Simulation summary

At the DFT-r2SCAN level, YFeCoSi₂ in I4̄m2 shows a bulk modulus B of 122 GPa.
According to r2SCAN+rVV10, KGe₃As₃ in Pnma has a bulk modulus B of 21 GPa.